LAK ΔSCF on r2SCAN geometries run on TiN(111)/m-HfO2(001)/TiN(111) stack, Hf atom (bonded to 3 O at 1.99 to 2.12 Å and 2 Ti at 2.87 to 3.12 Å; 2.5 Å into the monoclinic HfO2(001) from the electrode's outer plane) in a stack (remark: atoms' shifts narrowly missed their lab check; one small model of the interface; the oxide's binding energies are probably too high) finished: difference of the Hf 4f binding energy from that of gaseous HfF4 (the solid's counted from the Fermi level, and the gas's from the vacuum level) = -9.43 eV